Calculated properties

Crystal & Symmetry & Case & Functional & V/N [Å^3/atom] \\
\hline
Ba2 Ni3 Pt1 & R-3m & -1% [0001] uniaxial strain & r2SCAN & 18.7 \\